First-principles data

Compound  Symmetry  System  Theory  Remark  Result
Mg2SnSiAs4  I-4  (001) surface, ending in half a plane of MgSn over 2 As, from the bulk band edges  HSE  -  CBM depth below vacuum 3.76 eV
low-temperature monoclinic BiPO4  -  S-on-O substitution (SO), Wyckoff position 4e at (0.18, 0.51, 0.24)  HSE  further charges may be stable  E(+2/+4) - E_VBM 1.47 eV; E_CBM - E(+2/+4) 3.85 eV; E(0/+2) - E_VBM 1.67 eV; E_CBM - E(0/+2) 3.66 eV; E(-4/0) - E_VBM 4.94 eV; E_CBM - E(-4/0) 0.39 eV
sulvanite-type Cu3VTe4  P-43m, cubic  interstitial Te (Te_i)  r2SCAN+rVV10 with HSE06 band edges  further charges may be stable  N_unpaired (q = +2) 0.00; N_unpaired (q = +1) 1; N_unpaired (q = -1) 1
CoF2 (331) surface  Fm-3m, cubic  top layer half a layer of F, then half a layer of Co, half a layer of F and F  r2SCAN+U  -  on-site magnetic moment μ of the outermost Co atoms 2.62 μB
Rb2Mo3O9(SeO3)  P63, hexagonal  (10-10) surface plane, top layer O (out of MoO4), then half a layer of Se, O, MoO3 (out of MoO4) and MoO2, from the bulk band edges  HSE  -  CBM depth below vacuum 4.18 eV
CaMgGe  Pnma, orthorhombic  Al-on-Mg substitution (AlMg)  r2SCAN with HSE06 band edges  further charges may be stable  E(0/+1) - E_VBM 0.28 eV; E_CBM - E(0/+1) 0.01 eV
β-Ga2O3  C2/m, monoclinic  N-on-O substitution complexed with a Ga vacancy (NO–VGa)  PBE0  N_O–v_Ga(+1) can rearrange into a lower defect; N_O–v_Ga can rearrange into a lower defect; v_Ga(+1) can rearrange into a lower defect; the host may rearrange around v_Ga(+1); v_Ga can rearrange into a lower defect  complex binding energy ((N_O–V_Ga)^{•} from N_O^{×} + V_Ga^{•}, energy released on pairing) 4.56 eV
Cd4TeSe3  R3m  Co on Cd's site, site 3a at 0 0 0, in the growth that favours it most  r2SCAN+rVV10 with HSE06 band edges  -  energy of defect formation with the Fermi level at the gap centre 0.15 eV
ordered CdTe0.25Se0.5S0.25  I-42m, tetragonal  -  r2SCAN+rVV10  -  average volume per atom 28.9 A^3/atom
ZnAs2O4  P21/c, monoclinic  As on the Zn site (AsZn)  r2SCAN+rVV10 with HSE06 band edges  further charges may be stable  emission linewidth at 300 K for hole capture by the 0 charge state 0.74 eV
Cu2HgSnTe2Se2  C2, monoclinic  Cu vacancy (VCu), under the most favorable growth conditions for the defect  r2SCAN+rVV10 with HSE06 band edges  -  formation energy in the 0 charge state with the Fermi level at the valence band maximum 0.42 eV; formation energy in the -1 charge state with the Fermi level at the valence band maximum 0.47 eV
KGdGeS4 (001) surface  P21, monoclinic  top layer K, then S  r2SCAN+rVV10  -  surface formation energy 0.26 J m-2
delafossite AgFeO2 (01-15) surface  R-3m, rhombohedral  top layer half a layer of Ag, then O, from the bulk band edges  HSE  -  IP 5.48 eV
AgC6F5 (100) surface  Cmcm, orthorhombic  top layer 2 F, then 2 C, from the bulk band edges  r2SCAN+rVV10  -  IP 6.61 eV
Cu2HgSiTeS3  Cm  (010) surface, ending in CuS over HgSiTeS  r²SCAN  -  surface formation energy 0.38 J m-2
FeSnRuO6  P42nm, tetragonal  -  r²SCAN  -  Fe spin moment magnitude (with SOC) 3.80 μB; Ru spin moment magnitude (with SOC) 1.47 μB; total spin magnetization with SOC 2.02 μB per formula unit